Computed values

binary-encounter-Bethe (BEB) theory on G0W0 levels//ωB97X-D3(BJ) gives gaseous Zr(OEt)3 (name: triethoxozirconium) (remark: not checked against measurements) a peak total electron-impact ionization cross section of 28.9 Å² and an electron energy at the peak of the ionization cross section of 76 eV.
DFT-HSE06 predicts that an O self-interstitial (O(i)) in ordered Hf0.5Zr0.5O2 in Pc, No. 7 (net spin 0 μB at charge 0 and 1 μB at charge -1) (remark: one charge is never the lowest (negative U)) has a transition level above valence band (0/-1) of 2.89 eV and a transition level below conduction band (0/-1) of 2.72 eV.
HISS predicts that a Si3≡Si• dangling bond near the HfSiO4/Si(001) interface (0.5 Å into the Si from interface 2, the lower (001) face of Si against HfSiO4, total charge 0, reaction: Si-Cl + H2O → Si-OH + HCl) (remark: one path at one site in one model; more than one step, with one saddle converged; not checked against measurements) has an energy of the transition state relative to the neutral passivated site alone and H2O in the gas of 0.93 eV.
r2SCAN molecular dynamics gives the recoil ejection of HfF from the surface of hydroxylated m-HfO2(-111) (terminal OH: 2.3 nm⁻², bridging OH: 2.3 nm⁻²) with 4.6 nm⁻² F replacing OH (kick along the outward normal to the group HfF as a whole with ligands that it shared with its neighbours, which has 5 Hf-O, 1 Hf-F and 1 F-Hf bonds to the surface and whose Hf lies 1.19 Å below the highest atom, 1.31 nm² cell at 0 K) (remark: not checked against measurements; may be off, as the trajectory didn't conserve energy well) an outward kinetic energy left to the HfF2O once it has escaped (estimated after a recoil of 19.54 eV) of 0.35 eV.